Calculated properties

According to PBEsol ΔSCF on HSE06 geometries, an N atom (bonded to 1 N at 1.51 Å and 2 Si at 1.72 to 1.82 Å; 2.6 Å from the defect's centre; 3.5 Å into the amorphous Si3N4 from the interface) at interstitial O (charge 0; 2.4 Å into the amorphous Si3N4 from the interface) in a stack of SiO2-on-Si3N4 structure (remark: atoms' shifts narrowly missed their lab check; one small model of the interface; atoms move off their sites) has a core-level N 1s binding-energy shift (relative to the same atom without the defect) of 0.86 eV, an initial-state part of the N 1s shift (relative to the same atom without the defect) of 0.63 eV and a final-state (screening) part of the N 1s shift (relative to the same atom without the defect) of 0.23 eV. At the HSE level, a titanium–carbon defect pair (Ti_Si–C_Si) in β-trisilicon tetranitride (charge +1, spin 1/2, about C1 symmetry, nucleus: C with 3 N at 1.36 to 1.39 Å, part of the defect, 2.6 Å from the atom with the most spin) shows a principal ¹³C hyperfine value (smallest in size) of -0.54 MHz, a principal ¹³C hyperfine value (middle in size) of -0.74 MHz, a principal ¹³C hyperfine value (largest in size) of 1.92 MHz and a core-polarization part of the isotropic ¹³C hyperfine coupling of -0.11 MHz.